DFT results

Task: estimate the ωB97X-D3(BJ) result for the gas-phase oxidative-addition TS for Ru(C₆H₆) + HBr → RuH(C₆H₆)Br (singlet PES) (remark: spin-contaminated).
Answer: Br-H distance (breaking bond) 1.44 Å, Br-H Mayer bond order (breaking bond) 0.91, Ru-Br distance (forming bond) 2.61 Å, Ru-Br Mayer bond order (forming bond) 0.39, Ru-H distance (forming bond) 2.61 Å and Ru-H Mayer bond order (forming bond) 0.05